Computed values

formula & space group & theory & average volume per atom [Å³/atom] \\
\hline
ThPtC6 & P-3m1 & r2SCAN & 12.8 \\
Cu$_3$PdNbS$_4$ & P$\bar{4}$3m & PBE & 18.6 \\
KBa$_2$Mn$_2$Bi$_5$ & Ama2 & r2SCAN & 34.4 \\
Ni2FeMgB2 & P62, hexagonal & r2SCAN & 10.0 \\
AuInTe$_2$ & Ibam & PBEsol & 30.3 \\
Cs$_2$AgGaBr$_6$ & P2$_1$/m & r2SCAN+rVV10 & 35.8 \\
UNa2F8 & I4/mmm, tetragonal & r2SCAN+U & 14.4 \\
Fe$_8$N$_7$ & R$\bar{3}$m & r2SCAN & 11.0 \\
PrTiO3 & Pnma & PBE & 12.5 \\
Na2ZrGeSe4 & P2/c & r2SCAN+rVV10 & 23.2 \\
TcO(SO$_4$) & C2/c & r2SCAN & 12.1 \\
LiZn$_2$AlS$_4$ & Pmn2$_1$ & r2SCAN & 19.6 \\